Calculated properties

- Zr$_2$FeIn(110) in P4/mmm, tetragonal, 8.9 Å thick film: DFT-LDA (remark: doubtful: it includes the strain energy of another functional's geometry) specific surface energy 1.66 J/m2
- Y$_4$Zn$_3$Sn in R-3m, rhombohedral: DFT (PBEsol) V/N 22.8 A^3/atom
- Pd$_2$AgSe$_4$ in I4$_1$/amd, tetragonal, indium-for-silver substitution, on 1 of 4 sublattice sites: r2SCAN meta-GGA substitution energy -0.68 eV
- Cr5Ir in P4/mmm, (110) surface, 4.0 Å film: PBEsol+DMFT largest long-lived d-shell local moment in the paramagnetic state 0.874 μB, max. d-shell μ$_{inst}$ 2.300 μB, quasiparticle mass enhancement 1.616
- Sc2ZrZn in P4/mmm, neutral Zr-on-Zn antisite, 32-atom cell, from the pure elements: PET-MAD-S 1.6 (machine-learned potential) formation energy 2.05 eV
- CaAl$_2$O$_4$(010) in P2$_1$/m, monoclinic, 9.4 Å thick film: PET-OMat-S (machine-learned potential) specific surface energy 0.90 J/m2
- PtAu$_2$Cu$_3$ in C2/m, monoclinic, neutral interstitial oxygen atom, 36-atom simulation cell: r²SCAN+D3(BJ)-ATM DOS near E$_F$ (about ±0.4 eV) 0.320 states/eV per atom
- Hf$_3$Pt$_2$NiAl$_3$ in P31m, trigonal, neutral platinum monovacancy, 27-atom simulation cell: r²SCAN-L DOS near E$_F$ (about ±0.4 eV) 0.387 states/eV per atom
- ThNiPb in F-43m, cubic: r²SCAN+rVV10 (remark: doubtful) harmonic mean of the directional hole effective masses 0.327 m_0
- Ta$_3$Nb$_8$(001) in C2/m, monoclinic, 12.4 Å thick film: r2SCAN meta-GGA computed electronic band gap 0.00 eV
- HfMoN$_2$(100) in Pnma, orthorhombic, 10.9 Å thick film: HSE12s DOS near E$_F$ (about ±0.2 eV) 0.258 states/eV per atom
- HfZrCoSi$_2$ in C2/m, monoclinic: r2SCAN meta-GGA unit-cell parameter a 9.842 Å, b-axis lattice constant 3.853 Å, c 9.369 Å, crystal density 8.190 g/cm³, ⟨d$_{NN}$⟩ 2.451 Å, ∠(a, c) of the conventional cell 118.5 degrees
- Sc$_8$C$_2$N$_3$ in C2/m, monoclinic, boron-for-carbon substitution, on 1 of 4 sublattice sites: HSE06 hybrid DFT (remark: doubtful: the average over energy may be far from the value at the Fermi level itself, and can even change the other way) DOS near E$_F$ (about ±0.4 eV) 0.240 states/eV per atom
- RbAg$_2$PS$_2$Se$_2$ in C2, monoclinic, mercury-for-silver substitution, on 1 of 8 sublattice sites: DFT (PBEsol) (remark: doubtful) substitution energy 0.59 eV
- MgCdZn$_2$Te$_4$ in I-4, tetragonal: HSE06 hybrid DFT computed width of the largest electronic gap close to E$_F$ 2.247 eV, computed ε(lowest unoccupied) − ε(highest occupied) 2.247 eV
- BaPdZnAl(11-20) in R3m, rhombohedral, 4.4 Å thick film: DFT-LDA computed electronic band gap 0.00 eV